Simulation summary

[HSE06] AgFe3(SO4)2(OH)6 (space group R-3m): calculated smallest direct gap = 3.56 eV
[HSE06] CaAgAs (space group P4/nmm, No. 129): calculated smallest direct gap = 0.35 eV, calculated band gap with SOC = 0.27 eV, calculated Eg^dir (with SOC) = 0.27 eV
[HSE06] ZrVI₆ (space group P3̄1m, No. 162): calculated smallest direct gap = 2.21 eV, calculated band gap with SOC = 2.11 eV
[HSE06] C6H5N3O2 (space group P212121): calculated smallest direct gap = 2.84 eV, calculated band gap with SOC = 2.61 eV
[r²SCAN+rVV10] P₅N₅Br₁₀ (space group P1̄, No. 2): calculated smallest direct gap = 3.74 eV
[r²SCAN+rVV10] BaCaS2 (space group P63/mmc): calculated smallest direct gap = 2.98 eV
[HSE06] BaFeOsO₆ (space group P312, No. 149): calculated smallest direct gap = 1.18 eV
[HSE06] SrGe₂F₁₁ (space group Ima2, No. 46): calculated smallest direct gap = 2.79 eV
[HSE06] magnesium orthosilicate (Mg₂SiO₄) (space group Fddd, No. 70): calculated smallest direct gap = 6.17 eV, calculated band gap with SOC = 5.99 eV; vs expt.: Mg2SiO4 (forsterite, Pnma): band gap 7.8 eV, band gap 8.8 eV (298 K, approximate value)
[HSE06] K₂LaIO₆ (space group Fm3̄m, No. 225): calculated smallest direct gap = 4.36 eV, calculated band gap with SOC = 4.34 eV, calculated Eg^dir (with SOC) = 4.37 eV
[HSE06] K₃Li₂CuF₈ (space group P3̄m1, No. 164): calculated smallest direct gap = 2.19 eV
[r²SCAN] Y₄MnOS₆ (space group P6₃mc, No. 186): calculated smallest direct gap = 2.19 eV
[HSE06] Li₂(NH₃)₈Te₂ (space group P1̄, No. 2): calculated smallest direct gap = 2.49 eV, calculated band gap with SOC = 2.20 eV, calculated Eg^dir (with SOC) = 2.27 eV
[HSE06] Rb₃Tm₂Cu₄Br₁₃ (space group Pn3̄, No. 201) (remark: 4f levels left out): calculated smallest direct gap = 3.75 eV
[HSE06] C18H21O6P (space group P1): calculated smallest direct gap = 5.01 eV, calculated band gap with SOC = 4.99 eV
[HSE06] C₁₂H₁₄Br₂N₂O₄Zn (space group P1̄, No. 2): calculated smallest direct gap = 4.20 eV, calculated band gap with SOC = 4.20 eV